Computed values

alpha-quartz SiO2 (P3221), P on Si's site next to Sn on Si's site, in its lowest form at each charge by DD-r2SCAN (remark: not checked against measurements) -> defect relaxation volume in charge state +1 at E_F = E_VBM 2.2 Å3, relaxation volume ΔV_rel of the +1 charge state, Fermi energy at the conduction band edge 22.9 Å3, ∂E^f/∂ε_biax, (001) plane, tensile ε > 0, q = +1, E_F = VBM 3 meV/%, minimum ∂E_form/∂ε over orientations, uniaxial tension along [100] with lateral relaxation, charge state +1, Fermi level at E_v -30 meV/%, max. dE_f/dε over orientations (uniaxial stress ∥ [100], tensile ε > 0, q = +1, E_F = E_VBM) 43 meV/%
bare (-111) surface of monoclinic HfO2, C atom (bonded to 3 H and N; one of 5 alike) of intact adsorbed ZrCp(NMe2)3, adsorbate coverage of 0.76 per nm² by r2SCAN ΔSCF on r2SCAN+rVV10 geometries (remark: not checked against measurements) -> ΔE_B(C 1s) vs. gas-phase CpZr[N(CH3)2]3 (C bonded to 3 H and N) -0.39 eV, initial-state part of the C 1s shift (relative to C bonded to 3 H and N in gaseous ZrCp(NMe2)3) 0.76 eV, final-state effect on the C 1s BE shift relative to C bonded to 3 H and N in gaseous ZrCp(NMe2)3 -1.15 eV